Q: What does r2SCAN+U give for Mo3Zn2O8 (space group P6_3mc)?
A: The crystallographic density Dx is 6.35 g cm⁻³ and the energy above the lowest-energy combination of other phases is 94 meV per atom.

Task: estimate the DFT (r2SCAN) result for SnSc3N (space group Pm-3m).
Answer: formation enthalpy -1.29 eV/atom

Q: What does Meep, on r2SCAN+rVV10 with the gap of HSE06 give for AlYS3 (space group Ama2)?
A: The flat-lens zone efficiency η under 532 nm illumination is 44 %.

Q: What does HSEsol give for TiZnCuCsS4 (space group P2)?
A: The static k value is 6.3.

Task: estimate the DD-r2SCANH with spin-orbit coupling result for TiSe2O6 (space group Pa-3).
Answer: lowest direct band-to-band transition energy minus band gap in DD-r2SCANH 0.00 eV

Q: What does perturbation theory (r2SCAN) give for AuBeAgSiTe4 (space group I-4) (temperature: 600, bands: hse06, carriers: electrons, doping: 19)?
A: The optical dielectric constant (AMSET input) is 11.0.

Q: What does r2SCAN+rVV10 give for Sc2Ge2O7(2 0 1) surface (space group P4_32_12)?
A: The surface energy γ is 1.50 J/m².

Task: estimate the DFT (PBEsol) result for PaUTi (space group P-6m2).
Answer: shear elastic modulus 104 GPa and Young's modulus E 246 GPa